defect chalcopyrite Ga2HgS4, (001) biaxial strain, ε∥ = +1.5%, ε⊥ = 0 by PBEsol → mean nearest-neighbor separation 2.331 angstrom, shortest Ga–X distance (X in the first shell) 2.293 angstrom, largest Ga–ligand distance in the first coordination shell 2.296 angstrom
NbMoSe4, sheet, +0.75% biaxial strain in its plane by PBE → mean nearest-neighbor separation 2.570 angstrom, geometric thickness (center to center of the outermost atoms) 3.354 angstrom, shortest Se–X distance (X in the first shell) 2.561 angstrom, largest Se–ligand distance in the first coordination shell 2.615 angstrom
Mg2TiGeO6 [R3], on the lattice of Mg2SnGeO6 by PBE → mean nearest-neighbor separation 1.947 angstrom, mean distance between the titanium site and the 6 closest atoms 2.019 angstrom
Mo3WS3Se5 [#156], applied [0001]–[1-100] shear of +4.5% by PBE+D3(BJ) → mean nearest-neighbor separation 2.474 angstrom, shortest Mo–X distance (X in the first shell) 2.407 angstrom, largest Mo–ligand distance in the first coordination shell 2.525 angstrom
TiNbCAl [#160], fixed TiNbCSi cell by PBEsol → mean nearest-neighbor separation 2.265 angstrom, mean distance between the aluminum site and the 12 closest atoms 2.910 angstrom
NbVCB [#160], fixed VNbCN cell by PBE → mean nearest-neighbor separation 2.124 angstrom, mean distance between the boron site and the 6 closest atoms 2.182 angstrom
B1 PbSe, (111) biaxial strain, ε∥ = +2%, ε⊥ = 0 by PBE → mean nearest-neighbor separation 3.151 angstrom, shortest Se–X distance (X in the first shell) 3.151 angstrom, largest Se–ligand distance in the first coordination shell 3.151 angstrom
TiHf3Se4Te4, nanosheet by PBE → mean nearest-neighbor separation 2.702 angstrom, geometric thickness (center to center of the outermost atoms) 3.394 angstrom, length of lattice vector a 7.637 angstrom, mean distance between the titanium site and the 6 closest atoms 2.713 angstrom
Ni [Fd-3m] by LDA → mean nearest-neighbor separation 2.365 angstrom, length of lattice vector a 6.325 angstrom, mean first-shell distance ⟨R⟩ for the Ni site 2.473 angstrom
BiSbS3 [#12], fixed BiSbSe3 cell by r2SCAN+D3(BJ) → mean nearest-neighbor separation 2.545 angstrom, mean first-shell distance ⟨R⟩ for the S site 2.607 angstrom
Al3PAsSb [#44], fixed Ga3PAsSb cell by PBE → mean nearest-neighbor separation 2.490 angstrom, mean distance between the aluminum site and the 4 closest atoms 2.524 angstrom
lead zirconium tin oxide (Pb2ZrSnO6) [#99], fixed Pb2ZrTiO6 cell by PBEsol → mean nearest-neighbor separation 2.107 angstrom, mean distance between the tin site and the 5 closest atoms 2.005 angstrom